Simulation summary

1. TiN(111) covered by a complete O layer continuing the N sublattice, with H on one third of the O atoms, reaction O-H* + Hf(NMe2)4 → O-Hf(NMe2)3* + HNMe2 (Hf(NMe2)4 = tetrakis(dimethylamido)hafnium) at a full inhibitor layer of trimethoxy(propyl)silane (bound by Si(nPr)(OMe)3 + H* → SiC5H13O2* + CH4O; 1.8 per nm²), 1.62 nm² cell, gas at 10 Pa: transition-state theory on optB88-vdW//r2SCAN+rVV10 (remark: not checked against measurements; a surface atom is drawn up, over an unknown barrier; an unconfirmed saddle; the separated products may be too high; with estimated vibrations) log10 of net reaction events per site per second at 150 °C, disregarding competing reactions -22.9, log10 of net reaction events per site per second at 250 °C, disregarding competing reactions -19.5, log10 of net reaction events per site per second at 350 °C, disregarding competing reactions -17.2
2. bare Ru(0001), reaction Ru(EtCp)2 → C14H17Ru* + H* (by C-H scission; Ru(EtCp)2 = bis(ethylcyclopentadienyl)ruthenium) at a full inhibitor layer of thiophene (bound by thiophene → C4H4S*; 2.5 per nm²), 1.57 nm² cell, gas at 10 Pa: transition-state theory on r2SCAN+rVV10 (remark: not checked against measurements; assumes that the H is carried off; with estimated vibrations) log10 of net reaction events per site per second at 150 °C, disregarding competing reactions 1.8, log10 of net reaction events per site per second at 250 °C, disregarding competing reactions 1.1, log10 of net reaction events per site per second at 350 °C, disregarding competing reactions 0.7
3. amorphous HfO2 with 6.7 OH per nm², reaction HfI4 → HfI3* + I*, 1.19 nm² cell, gas at 10 Pa: transition-state theory on rev-vdW-DF2//r2SCAN+rVV10 (remark: this method missed its lab check on sticking probabilities; one patch of a glass that a learned potential made; the product can fall back, so it assumes a further step that takes 1 s) log10 of net reaction events per site per second at 150 °C, disregarding competing reactions -4.6, log10 of net reaction events per site per second at 250 °C, disregarding competing reactions -3.8, log10 of net reaction events per site per second at 350 °C, disregarding competing reactions -3.3, log10 of net reaction events per site per second at 450 °C, disregarding competing reactions -2.9
4. bare Cu(111) slab, reaction RuO4 → RuO3* + O* at a full inhibitor layer of HCOOH (bound by HCOOH → CHO2* + ½ H2; 6.7 per nm²), less one molecule per cell,, 1.48 nm² cell, gas at 10 Pa: transition-state theory on optB88-vdW//r2SCAN+rVV10 (remark: not checked against measurements; from a constrained structure, not a true saddle; its electronic state is in doubt; the inhibitors move aside, over an unknown barrier; the product can fall back, so it assumes a further step that takes 1 s; with estimated vibrations) log10 of net reaction events per site per second at 150 °C, disregarding competing reactions 0.1, log10 of net reaction events per site per second at 250 °C, disregarding competing reactions 0.3, log10 of net reaction events per site per second at 350 °C, disregarding competing reactions 0.4
5. amorphous Al2O3 with 7.2 OH per nm², reaction [C2H5O]* + Mo(PhEt)2 → [C2H5O]Mo(PhEt)* + PhEt (Mo(PhEt)2 = bis(ethylbenzene)molybdenum) at a full inhibitor layer of ethanol (bound by EtOH + OH* → C2H5O* + H2O; 5.4 per nm²), less one molecule per cell,, 1.11 nm² cell, gas at 10 Pa: transition-state theory on r2SCAN+rVV10 (remark: not checked against measurements; crowded by its periodic images; from a constrained structure, not a true saddle; one patch of a glass that a learned potential made; the separated products may be too high; the slab has a lower form; the top may be a constrained point on the way into the layer; with estimated vibrations) log10 of net reaction events per site per second at 150 °C, disregarding competing reactions -27.9, log10 of net reaction events per site per second at 250 °C, disregarding competing reactions -23.0, log10 of net reaction events per site per second at 350 °C, disregarding competing reactions -19.7
6. amorphous SiO2 with 4.1 OH per nm², reaction O-H* + Ta(NMe2)5 → O-Ta(NMe2)4* + HNMe2 (Ta(NMe2)5 = pentakis(dimethylamido)tantalum), 1.45 nm² cell, gas at 10 Pa: transition-state theory on optB88-vdW//r2SCAN+rVV10 (remark: r2SCAN+rVV10 missed its lab check on sticking probabilities; a lower path may exist; one patch of a glass that a learned potential made; the slab has a lower form) log10 of net reaction events per site per second at 150 °C, disregarding competing reactions 4.1, log10 of net reaction events per site per second at 250 °C, disregarding competing reactions 4.1, log10 of net reaction events per site per second at 350 °C, disregarding competing reactions 4.0, log10 of net reaction events per site per second at 450 °C, disregarding competing reactions 4.0
7. bare W(110) slab, reaction [O]* + Hf(NMe2)4 → NMe2* + [O]Hf(NMe2)3 (Hf(NMe2)4 = tetrakis(dimethylamido)hafnium) at a full inhibitor layer of butanoic acid (bound by nPrCOOH → C4H7O* + O* + ½ H2; 4.0 per nm²), 1.48 nm² cell, gas at 10 Pa: transition-state theory on rev-vdW-DF2//r2SCAN+rVV10 (remark: not checked against measurements; an upper limit; from a constrained structure, not a true saddle; the final products' energy is unknown; the true top may be higher; with estimated vibrations) log10 of net reaction events per site per second at 150 °C, disregarding competing reactions -23.1, log10 of net reaction events per site per second at 250 °C, disregarding competing reactions -20.0, log10 of net reaction events per site per second at 350 °C, disregarding competing reactions -17.8
8. amorphous Si3N4, surface groups: 4.3 NH2/nm² + 4.3 NH/nm², reaction [C2H3O2]* + Ru(EtCp)(dmpd) → dmpd* + [C2H3O2]Ru(EtCp) (Ru(EtCp)(dmpd) = (2,4-dimethylpentadienyl)(ethylcyclopentadienyl)ruthenium) at a full inhibitor layer of acetic acid (bound by AcOH + NH2* → C2H3O2* + NH3; 4.3 per nm²), 1.16 nm² cell, gas at 10 Pa: transition-state theory on optB88-vdW//r2SCAN+rVV10 (remark: not checked against measurements; from a constrained structure, not a true saddle; its edge-sharing tetrahedra may be unusually reactive; one patch of a glass that a learned potential made; the final products' energy is unknown; the slab has a lower form; with estimated vibrations) log10 of net reaction events per site per second at 150 °C, disregarding competing reactions -54.6, log10 of net reaction events per site per second at 250 °C, disregarding competing reactions -44.3, log10 of net reaction events per site per second at 350 °C, disregarding competing reactions -37.3
9. bare Mo(110) slab, reaction MoCl5 → MoCl4* + Cl*, 1.12 nm² cell, gas at 10 Pa: transition-state theory on r2SCAN+rVV10 (remark: this method missed its lab check on sticking probabilities; a lower, reacted state exists; an upper limit; no saddle was found) log10 of net reaction events per site per second at 150 °C, disregarding competing reactions 4.2, log10 of net reaction events per site per second at 250 °C, disregarding competing reactions 4.1, log10 of net reaction events per site per second at 350 °C, disregarding competing reactions 4.1, log10 of net reaction events per site per second at 450 °C, disregarding competing reactions 4.1